Computed values

Task: estimate the HSE06 result for In replacing Ta (InTa) in ferroelectric lithium tantalate.
Answer: r_min(In–O), charge state q = +4 1.99 angstrom, off-centre displacement of the In atom at charge +4 0.50 angstrom, r_min(In–O), charge state q = +3 2.01 angstrom, off-centre displacement of the In atom at charge +3 0.39 angstrom, r_min(In–O), charge state q = +2 2.01 angstrom and off-centre displacement of the In atom at charge +2 0.15 angstrom

Task: estimate the DD-RSH-CAM result for In replacing Hf (InHf) in m-hafnium oxide.
Answer: r_min(In–O), charge state q = +3 2.00 angstrom, off-centre displacement of the In atom at charge +3 0.73 angstrom, r_min(In–O), charge state q = +2 2.05 angstrom, off-centre displacement of the In atom at charge +2 0.30 angstrom, r_min(In–O), charge state q = +1 2.07 angstrom and off-centre displacement of the In atom at charge +1 0.15 angstrom

Q: What does DD-RSH-CAM give for In on Ga's site in α-Ga2O3 (R-3c) (remark: this charge state isn't settled)?
A: The r_min(In–O), charge state q = +2 is 1.97 angstrom, the off-centre displacement of the In atom at charge +2 is 0.27 angstrom, the r_min(In–O), charge state q = +1 is 2.04 angstrom, the off-centre displacement of the In atom at charge +1 is 0.08 angstrom, the r_min(In–O), charge state q = 0 is 2.05 angstrom and the off-centre displacement of the In atom at charge 0 is 0.08 angstrom.